Within ωB97M-V/SMD//B3LYP-D4, the aqueous cleavage of the B-O bond of B(OH)F-OSi(OH)3 (a cluster model of borosilicate glass) by HF (3 further explicit waters, etchant at 1 mol/L, associative path) (remark: this method missed its lab check) is found to have a gas-phase electronic contribution to the activation free energy at 25 °C of 32.0 kJ/mol, an implicit solvation term in ΔG‡ (25 °C) of 14.0 kJ/mol, a ΔZPE term of the free-energy barrier ΔG‡ at 25 °C of -2.3 kJ/mol, a thermal enthalpy contribution to the Gibbs free energy of activation at 25 °C of -0.2 kJ/mol and an entropy term (-TΔS) of the free energy barrier at 25 °C of 1.5 kJ/mol.
electron-impact dissociative attachment of SnF4(PH3) gas forming SnF3(PH3) and F⁻ was studied in B2GP-PLYP-D3(BJ)//ωB97X-D3(BJ) (remark: not checked against measurements), where its thermodynamic threshold energy at 0 K equals 1.33 eV.
the 1,3-cyclohexadiene/W(110) adsorption system (chd: 1,3-cyclohexadiene) was studied in optB88-vdW//rev-vdW-DF2 (remark: the same calculation in rev-vdW-DF2 missed its lab check on binding energies), where its harmonic-oscillator adsorption free energy at 10 Pa, 200 °C equals -1.17 eV, its harmonic-oscillator adsorption free energy at 10 Pa, 300 °C equals -0.88 eV and its harmonic-oscillator adsorption free energy at 10 Pa, 400 °C equals -0.60 eV.
A Si atom (bonded to 4 Cl, and to N of the surface) of intact adsorbed SiCl4 on Si3N4 (amorphous, 4.3 NH2 + 4.3 NH per nm²) (surface coverage 0.86 nm⁻²) was studied in PBEsol ΔSCF on r2SCAN+rVV10 geometries (remark: its lab check passed, but had no case like this; one small patch, and a learned potential made the glass; the surface is metastable, as it has a lower form; a bond of the surface opens), where its EB(Si 2p3/2) (adsorbate-free surface E_vac = 0, calibrated to one experimental line) equals 106.58 eV and its Si 2p3/2 chemical shift referenced to the substrate's own Si 2p3/2 line equals 1.47 eV.
Within ωB97M-V//ωB97X-D3(BJ), the dissociative attachment of a free electron to TeO2Cl2 (gas phase, products TeOCl2⁻ and O) (remark: not checked against measurements; unsure, as CCSD(T) disagrees) is found to have a thermodynamic threshold energy at 0 K of -0.87 eV.
Within ωB97M-V//ωB97X-D3(BJ), gaseous AsMe2(NHMe) (name: dimethyl(methylamino)arsine) is found to have a N 2p contribution to the hole orbital after ionisation without geometry relaxation of 60 %, an As 4p contribution to the hole orbital after ionisation without geometry relaxation of 14 %, a C 2p contribution to the hole orbital after ionisation without geometry relaxation of 10 %, a H 1s contribution to the hole orbital after ionisation without geometry relaxation of 10 % and an rms radius of the orbital vacated by ionization without geometry relaxation of 1.8 Å.
Within PBEsol, monoclinic (P21/c) ZrO2 with Gd on 3.12% of the cation sites, Ga on 3.12% of the cation sites and compensating vacancies on 1.56% of the O sites (stress-free, one quasi-random Zr30GdGaO63 cell) (remark: not checked against measurements) is found to have a total energy difference with respect to the polar Pca2_1 polymorph of -44.3 meV per formula unit.
Within r2SCAN, an extra O atom at an interstitial site in a stack of monoclinic ZrO2(010) between TiN(001) electrodes (electrode side of interface 1, 4.1 Å from the interface, 9.2×10¹³ /cm²) (remark: one site in one model; the defect moves or rebonds away from this site; only metastable here; only its sign was checked against measurements) is found to have a shift of the metal/oxide barrier for electrons (positive toward higher effective work function) of 0.02 eV.
Within HSE06 on r2SCAN+rVV10 geometries, tetragonal (P42/nmc) ZrO2 doped with 6.25 at.% Ce (cation basis) (film constrained in plane to the (001) net of the polar phase, biaxially strained by -1%, own lowest-energy orientation, alloy modeled by one Zr30Ce2O64 SQS) (remark: not checked against measurements) is found to have an E_HOMO − E_HOMO(polar Pca2_1 film), anion-aligned of -0.22 eV and a CBO with respect to the polar Pca21 film, aligned at the anions of 0.07 eV.
Within harmonic transition-state theory on rev-vdW-DF2, the surface reaction HCOOH_ads → CHOH_ads + O_ads on single-crystal Ru(0001) (remark: this method missed its lab check on barriers) is found to have a log10 of the rate constant of the forward reaction in s⁻¹ at 200 °C of 6.0, a log10 of the rate constant of the forward reaction in s⁻¹ at 300 °C of 7.1, a log10 of the rate constant of the forward reaction in s⁻¹ at 400 °C of 7.8, a 300 °C reverse rate constant per site at unit coverages, log10(k/s⁻¹) of 2.5 and a log10 of the fraction of gas-phase collisions with the surface that lead to reaction at 300 °C of -2.4.
An arsenic dopant on a zirconium site (AsZr) in monoclinic ZrO2 (P2_1/c) (charge -2, spin 1/2, about C1 symmetry, nucleus: O with 3 Zr at 2.06 to 2.17 Å, 3.34 Å from the atom with the most spin) was studied in r2SCAN on HSE06 geometries (remark: this charge is never the stable one), where its spin-up minus spin-down electron count in the atom's Voronoi cell equals 0.034 electrons.
the gas-phase dissociative ionization e⁻ + AlMe2(iPr) → AlMe2 + iPr⁺ + 2 e⁻ was studied in ωB97M-V//ωB97X-D3(BJ) (remark: not checked against measurements), where its thermodynamic threshold energy at 0 K equals 10.39 eV.
A zinc dopant on a gallium site (ZnGa) in monoclinic Ga2O3 (charge 0, spin 1/2, on the Ga site with 4 O at a mean 1.84 Å, about Cs symmetry, nucleus: Ga with 4 O at 1.83 to 1.87 Å, 4.43 Å from the atom with the most spin, mean of 2 alike) was studied in DD-PBE0 on HSE06 geometries, where its ⁶⁹Ga quadrupole coupling constant equals -15.3 MHz and its spin-up minus spin-down electron count in the atom's Voronoi cell equals 0.001 electrons.
Within PBE0-D3(BJ)//ωB97X-D3(BJ), the gas-phase dissociative electron attachment e⁻ + VEtCl3 → VCl3 + C2H5⁻ (remark: not checked against measurements) is found to have a thermodynamic threshold energy at 0 K of 2.02 eV.
Within HSE06 ΔSCF on r2SCAN+rVV10 geometries, a Cl atom (bonded to Si of the surface; one of 3 alike) of reacted PCl3 (split into P (on Si) and 3 × Cl (on Si)) on pristine p(2×2)-reconstructed Si(100) with buckled dimers (surface coverage 0.85 nm⁻²) (remark: not checked against measurements; other products may be lower) is found to have a Cl 2p3/2 binding energy minus that of Cl bonded to P in gaseous PCl3 of -2.43 eV.
CH3N on the mixed cobalt/silicon-terminated CoSi2 (110) surface was studied in rev-vdW-DF2, where its nearest-neighbour N_ads–Si_surf distance equals 1.75 Å, its C–H bond length in the adsorbate equals 1.10 Å and its C–N bond length in the adsorbate equals 1.46 Å.
a 5-atom Cu cluster on bare hexagonal La2O3(0001) (unreacted with the surface) was studied in r2SCAN+rVV10 (remark: this method missed its lab check), where its energy of the heaped or upright form less the flat-lying form equals 0.09 eV.
tantalum at the coincidence-lattice interface of ruthenium (0001) with the nitrogen-terminated (111) face of TiN (Γ = 1/1.01 atoms/nm², 16:13 interface supercell, twisted by 13.9°, TiN lattice strained 0.3% and 0.3%) was studied in PBEsol (remark: not checked against measurements; an idealized interface, with no sites tried inside the TiN), where its min E_seg vs. substitutional solute in bulk Ru (E_seg < 0: segregation favored) equals -1.96 eV.
Within r2SCAN+rVV10, hydroxylated bixbyite In2O3(111) (3.4 bridging OH/nm²) after adsorption of 0.6 HF/nm² (1.78 nm² surface cell) (remark: from a provisional projection) is found to have a mean ICOHP in the starting surface of the oxygen–indium back bonds that remain intact, surface O subsequently bonded to 1 added H of -4.27 eV and a final-state average ICOHP of the unbroken back bonds to In of surface O atoms having 1 added H neighbours of -2.80 eV.
the reaction cyclo[C(CF3)CHC(CF3)OSiO]* → SiOC(CF3)(CHC(CF3)(O))* on Ir(211) was studied in optB88-vdW//rev-vdW-DF2 (remark: not checked against measurements), where its reaction energy with each species adsorbed separately equals 0.05 eV.
An O atom (bonded to 2 Ga and 1 Zn; 3.38 Å from the defect) at interstitial H (charge +1; as a hydroxyl; nearest metals Ga at 2.4 Å, Ga at 2.5 Å, Ga at 2.5 Å, Zn at 2.6 Å and Zn at 2.7 Å) in amorphous gallium-zinc oxide (1:1 Ga:Zn) was studied in HSE06 on r2SCAN geometries (remark: such values missed their lab check; a learned potential made the glass), where its ¹⁷O quadrupole coupling constant (C_Q) equals -5.26 MHz.
Within scalar-relativistic PBE0, an isolated pair of neutral Ni and Zn atoms (lowest electronic state found, relative to the separate atoms) (remark: not checked against measurements) is found to have an interaction energy at a separation of 1.2 Å of 34.92 eV, an interaction energy at a separation of 1.3 Å of 21.77 eV, an interaction energy at a separation of 1.4 Å of 13.45 eV, an interaction energy at a separation of 1.5 Å of 8.261 eV, an interaction energy at a separation of 1.6 Å of 5.030 eV and an interaction energy at a separation of 1.8 Å of 1.422 eV.
Within HSE06+D3(BJ), an O vacancy near the interface of a-SiO2 on ML MoS2 (z = 1.8 Å into a-SiO2 (z = 0 at interface 1), bonding neighbors: 2 Si) (remark: one site in one model) is found to have a net spin polarization N↑ − N↓ in charge state +2 of 0.00 μB and a d(Si–Si), shortest across the vacancy in the +2 charge state of 4.89 Å.
One N2 molecule in SiCO glass without hydrogen (carbon content 9 at.%, represented by Si42C10O64) (TS geometry at one supercell's bottleneck, ringed by 7 Si and 7 O atoms and centred 2.31 Å from the nearest atom of the empty host, with a closest N–O contact of 2.52 Å) was studied in r2SCAN+rVV10 (remark: the glass is a bond-switching model; for the intact gas, which may also react with the glass), where its highest harmonic frequency of the guest (host atoms fixed) equals 2490 1/cm, its 2nd highest guest harmonic frequency in the frozen-host approximation equals 290 1/cm, its 3rd largest harmonic wavenumber of the guest species with the host immobilized equals 260 1/cm, its 4th largest harmonic wavenumber of the guest species with the host immobilized equals 210 1/cm and its 5th largest harmonic wavenumber of the guest species with the host immobilized equals 190 1/cm.